Task: estimate the DFT-HSE06 result for Ru substituting for Si in Si2CN4 (silicon carbodiimide nitride) [Aea2].
Answer: distance from the Ru atom to its nearest neighbour, N (charge +1) 1.82 Å, displacement of the Ru atom from the lattice site (charge +1) 0.19 Å, distance from the Ru atom to its nearest neighbour, N (charge 0) 1.85 Å, displacement of the Ru atom from the lattice site (charge 0) 0.25 Å, distance from the Ru atom to its nearest neighbour, N (charge -1) 1.96 Å and displacement of the Ru atom from the lattice site (charge -1) 0.35 Å

Task: estimate the r2SCAN ΔSCF on r2SCAN+rVV10 geometries result for a surface O atom (bonded to H and 3 Hf; donating an H bond to Cl; 1.1 Å below the adsorbate-free surface's top heavy atom) beside reacted SiMeCl3 (split into CH3Cl2Si (on Hf and O) and Cl (on Hf)) on surface-hydroxylated m-HfO2(-111) (2.3 OH_t and 2.3 OH_br per nm²) (at a coverage of 0.76/nm²) (remark: its lab check passed, but had no case like this; other products may be lower).
Answer: core-level O 1s binding energy (from the vacuum level of the adsorbate-free surface, calibrated to one measured line) 536.89 eV, core-level O 1s binding-energy shift (relative to the substrate's own line) 1.68 eV, initial-state part of the O 1s shift (relative to the substrate's own line) 0.84 eV and final-state (screening) part of the O 1s shift (relative to the substrate's own line) 0.84 eV

Q: What does DFT-r2SCAN give for BP (boron phosphide) [F-43m] (tensile loading in the [111] direction, uniaxial stress state)?
A: The lowest phonon frequency (over a small supercell's wavevectors without the translations, negative if imaginary, at 15% tensile strain) is 5.83 THz.

Q: What does DFT-PBEsol give for the band of the antisymmetric W-O stretch of O bonded to Si and three W (the higher in wavenumber of 2 such; one mode per cell) at the reacting site after the step SiMe3(NMe2) → SiMe3* + NMe2* on (2×1)-O on W(110), 0.5 ML, threefold hollow adsorption (cell area 1.1 nm²) (remark: the product may have lower forms)?
A: The mean length of the stretching bonds is 2.133 Å.

Q: What does r2SCAN+rVV10 give for the etch step *Al + *OH + HBr(g) → *Al-Br + H2O(g) (HBr turning OH into H2O) on hydroxylated α-Al2O3(0001) (5.1 nm⁻² terminal OH, 5.1 nm⁻² bridging OH) (1.37 nm² surface cell)?
A: The highest occupied level of the slab (before the step, relative to vacuum) is -7.48 eV and the lowest unoccupied level of the slab (before the step, relative to vacuum) is -1.76 eV.

Task: estimate the HISS result for an oxygen vacancy with F added, close to the interface between SiO2 and Si(001) (model 3) (in the amorphous SiO2, 1.8 Å away from interface 1) (remark: one site in one model; not checked against measurements).
Answer: passivation reaction energy (negative if exothermic) exchanging atoms with F2 molecules (Fermi level at mid-gap of Si) -4.03 eV and passivation reaction energy (negative if exothermic) from HF, releasing 1/2 H2 (Fermi level at mid-gap of Si) -0.99 eV

Task: estimate the ωB97X-D3(BJ) result for the gas-phase ligand exchange YCl3 + Al(N(CH3)2)3 → Y(N(CH3)2)Cl2 + Al(N(CH3)2)2Cl.
Answer: Y-Cl distance (reacting bond in the first reactant) 2.43 Å, Y-Cl Mayer bond order (reacting bond in the first reactant) 1.02, Hirshfeld charge on the Y in the first reactant 0.87 e, Al-N distance (reacting bond in the second reactant) 1.78 Å, Al-N Mayer bond order (reacting bond in the second reactant) 1.11 and Hirshfeld charge on the Al in the second reactant 0.58 e

Q: What does DFT-r2SCAN give for Li_i at the As-terminated core of the Lomer dislocation in GaAs (gallium arsenide) [F-43m] (Burgers vector 1/2⟨110⟩, line along ⟨110⟩, glide plane (001), core structure: 5/7 ring, one defect per 16.0 Å of line) (remark: this method missed its lab check in Si; may be much too strong, as the cell's other dislocations add to the shear; includes the potential of a charged line, which depends on the cell; the crystal between the cell's cores is strongly sheared)?
A: The binding energy to the dislocation (positive if they attract, Fermi level 0.24 eV above the valence band) is -0.01 eV and the binding energy to the dislocation (positive if they attract, Fermi level 0.37 eV above the valence band) is -0.01 eV.

Task: estimate the DFT-HSE06 result for Co hopping between interstitial positions in cubic scandium oxide (path: the lowest for long-range travel, charge +1) (remark: not checked against measurements).
Answer: migration barrier 1.57 eV and migration volume (positive if pressure raises the barrier) 4.3 Å³

Task: estimate the HSE06 on r2SCAN geometries result for an In atom (bonded to 6 O; 3.61 Å from the defect) at an O vacancy (charge +2; the missing O was bonded to 3 In; nearest metals In at 2.3 Å, In at 2.7 Å, In at 2.8 Å, Zn at 2.9 Å and Zn at 3.0 Å) in amorphous In-Zn oxide (In:Zn = 2:1) (remark: such values missed their lab check, which had only other elements; a learned potential made the glass; includes a lasting rearrangement of the glass).
Answer: quadrupole coupling C_Q of ¹¹⁵In 310 MHz

Q: What does LAK give for La-for-Zr substitution in the TiN(001)/a-ZrO2/TiN(001) stack (excess O: 5.2 nm⁻²) (2.7 Å from the outermost electrode layer at interface 1, site with 1 N + 6 O nearest neighbours, areal density 8.6×10¹³ cm⁻²) (remark: one site in one model)?
A: The number of Bader electrons that the electrode gains from the defect is -0.37 and the Bader charge of the La atom is 2.16 e.

Q: What does DFT-r2SCAN give for an O atom (bonded to 1 In and 2 Ga; to 1 In, 1 Ga and 1 Zn without the defect; 1.41 Å from the defect) at interstitial H (charge -1; as a hydroxyl; nearest metals Ga at 2.3 Å, Ga at 2.5 Å, Ga at 2.5 Å, Ga at 2.9 Å and In at 3.3 Å) in amorphous In-Ga-Zn oxide (In:Ga:Zn = 1:4:1) (remark: not checked against measurements; a learned potential made the glass; metals trap two of the electrons, and in HSE06 such forms are almost never as stable as charge +1; includes a lasting rearrangement of the glass; without the cell's charged background, about 0.2 eV higher per unit of positive charge; with the core hole its sign may differ)?
A: The initial-state O 1s binding-energy shift (relative to its element's mean in the defect-free film) is -0.49 eV and the initial-state O 1s binding-energy shift (relative to the same atom without the defect) is -0.06 eV.

Q: What does DFT-r2SCAN give for an In atom (bonded to 6 O; to 5 O without the defect; 3.93 Å from the defect) at an O vacancy (charge +2; the missing O was bonded to 3 In and 1 Ga; nearest metals In at 2.4 Å, In at 2.4 Å, Ga at 2.5 Å, In at 2.6 Å and Ga at 3.1 Å) in amorphous InGaO_x (In/Ga = 1/1) (remark: such values missed their lab check, which had only other elements; a learned potential made the glass; includes a lasting rearrangement of the glass)?
A: The quadrupole coupling C_Q of ¹¹⁵In is -281 MHz and the field-gradient asymmetry η is 0.53.

Q: What does r2SCAN+rVV10 give for the Al_n cluster (n = 5) on silylated α-cristobalite SiO2(101) (OSiMe3 coverage 2.4 nm⁻², OH coverage 2.4 nm⁻²) (lowest-energy 3D or upright configuration) (remark: may include a change of the surface itself; an atom lies within the surface)?
A: The shortest Al-Al distance within the cluster is 2.46 Å, the shortest distance to a surface O atom is 2.00 Å, the net Hirshfeld spin moment on the cluster is 1.0 μB and the adhesion energy against the free cluster frozen in this shape (positive if bound) is 0.88 eV.

Task: estimate the PBEsol ΔSCF on r2SCAN geometries result for Nb substituting for Ti adjacent to Al substituting for Ti in tetragonal strontium titanate [I4/mcm] (charge 0, atom: Al with 6 O at 1.92 to 1.93 Å, part of the defect) (remark: such values missed their lab check, which had only other elements).
Answer: core-level Al 2p binding-energy shift (relative to Al on Ti's site at charge -1) 0.00 eV

Q: What does RPBE+D4 give for Al diffusion along the coincidence interface of Cu(111) with two sheets of graphene (matched at 12:13 surface cells, rotated by 16.1°, graphene strained by -1.5% and -1.5%) (remark: the same calculation in r2SCAN missed its lab check; an idealized interface; its electronic state is unsure; its dispersion energy is unsure)?
A: The segregation energy from its most stable site in bulk Cu (negative if bound) is -0.07 eV.